| compound | system | method | remark | result |
|---|---|---|---|---|
| α-quartz SiO2(0001) with 9.7 geminal silanols per nm² | recoil ejection of OH from the surface, 8.136 eV of recoil energy imparted along the outward normal to the entire OH moiety, attached via 1 O–Si bond with its O lying 0.01 Å beneath the topmost atom, 1.44 nm² simulation cell, 0 K, single run | r2SCAN molecular dynamics | - | atomic-sphere magnetic moment of the OH group at t = 5.76 fs 0.00 Bohr magnetons; atomic-sphere magnetic moment of the OH group at t = 12.32 fs 0.00 Bohr magnetons; atomic-sphere magnetic moment of the OH group at t = 20.32 fs 0.00 Bohr magnetons; atomic-sphere magnetic moment of the OH group at t = 29.32 fs 0.50 Bohr magnetons; atomic-sphere magnetic moment of the OH group at t = 42.82 fs 0.64 Bohr magnetons; atomic-sphere magnetic moment of the OH group at t = 57.82 fs 0.66 Bohr magnetons |
| hydroxylated α-Al2O3(0001), with 15.3 bridging OH per nm² | recoil ejection of OH from the surface, 8.56 eV of recoil energy imparted along the outward normal to the entire OH moiety, attached via 2 O–Al bonds with its O lying 0.86 Å beneath the topmost atom, 1.37 nm² simulation cell, 0 K, single run | r2SCAN molecular dynamics | the fragment may still share charge with the slab where its flight was stopped | atomic-sphere magnetic moment of the OH group at t = 49.03 fs 0.00 Bohr magnetons; atomic-sphere magnetic moment of the OH group at t = 57.86 fs 0.00 Bohr magnetons |